CaIn5Zn [P4/mmm, #123]; PET-MAD-S 1.6 (machine-learned potential); bulk modulus 41 GPa
SrC2N2Se2 [C2/c]; GGA-PBEsol; bulk modulus 25 GPa
Ti2ZnAl3 [P63/mmc]; PET-OMAD-S (machine-learned potential); bulk modulus 112 GPa
In2GaB6 [R-3m]; GGA-PBEsol; bulk modulus 129 GPa
Hg4Mg2S3Se3 [P1, #1]; PET-OMAD-S (machine-learned potential); bulk modulus 53 GPa
BaCuGa2 [R-3m, #166]; PET-OMat-S (machine-learned potential); bulk modulus 43 GPa
Al2LaSb [P4/mmm, #123]; HSE; bulk modulus 62 GPa
ordered CaCuSb0.5As0.5 [P-6m2, #187]; GGA-PBEsol; bulk modulus 63 GPa
CoMn5 [P-62m, #189]; MACE-MPA-0 (machine-learned potential); bulk modulus 182 GPa
Sc2Ti3Ir [R-3m]; HSE; bulk modulus 118 GPa
Cl6InMgTl [P312, #149]; PET-MAD-S 1.6 (machine-learned potential); bulk modulus 20 GPa
Ag2Ga2LaSr [P-3m1, #164]; SevenNet-l3i5 (machine-learned potential); bulk modulus 44 GPa
NbNi5 [Cmmm, #65]; MACE-MPA-0 (machine-learned potential); bulk modulus 211 GPa
AsGa2InP2 [Imm2, #44]; PET-OMAD-S (machine-learned potential); bulk modulus 68 GPa
Fe3Y2Zn [R-3m, #166]; PET-OMat-S (machine-learned potential); bulk modulus 75 GPa
AlN6Sc5 [P2/m, #10]; PET-OMAD-S (machine-learned potential); bulk modulus 206 GPa
IrLiSnTi [F-43m, #216]; AM05; bulk modulus 158 GPa
ordered Ge0.5SiSn0.5PbC2 [P1, #1]; PET-OMAD-S (machine-learned potential); bulk modulus 118 GPa
Cu2S2SiTe2Zn [C2, #5]; GGA-PBEsol; bulk modulus 72 GPa
B2CCuNiY [I-4m2, #119]; GGA-PBEsol; bulk modulus 182 GPa
Al4BP5 [I-4m2, #119]; PET-MAD-S 1.6 (machine-learned potential); bulk modulus 91 GPa
AuBiO2 [C2/m, #12]; GGA-PBEsol; bulk modulus 67 GPa
TaMoSi2P2 [P4mm]; GGA-PBEsol; bulk modulus 196 GPa
CuAlTe2 [I-42d]; PET-OMAD-S (machine-learned potential); bulk modulus 56 GPa
Cl2Cs2I2Mg [I4/mmm, #139]; PET-OMAD-S (machine-learned potential); bulk modulus 15 GPa
GeRu2Zr [P4/mmm, #123]; GAM; bulk modulus 197 GPa
YZn3Al2 [P6/mmm]; GGA-PBEsol; bulk modulus 83 GPa
AuCu2Mg [I4/mmm, #139]; GGA-PBEsol; bulk modulus 124 GPa
KCuS [Pnma]; GGA-PBEsol; bulk modulus 19 GPa
AuBa2Cu [Fm-3m, #225]; SevenNet-l3i5 (machine-learned potential); bulk modulus 24 GPa
PbRh2SiY2 [Imma, #74]; GGA-PBEsol; bulk modulus 93 GPa
Bi2InTe [P-1, #2]; PET-OMat-S (machine-learned potential); bulk modulus 13 GPa